Simulation summary

HSE06+D3(BJ) predicts that an O dangling bond (backed by one Si) with added H near the interface of amorphous SiO2 on monolayer MoS2 (3.4 Å into the amorphous SiO2 from interface 2) (remark: one site in one model; shallow levels aren't counted; a lower structure may be missing) has a stable charge across the gap of monolayer MoS2 of 0.00 e.
r2SCAN+rVV10 predicts that interstitial hydrogen close to the interface of a-HfO2 on 1L MoS2 (0.5 Å into the amorphous HfO2 from interface 2, bonded to 1 O at charge +1, bonded to 1 S at charge -1) (remark: one site in one model; shallow levels aren't counted) has a stable charge across the gap of monolayer MoS2 of 1 e.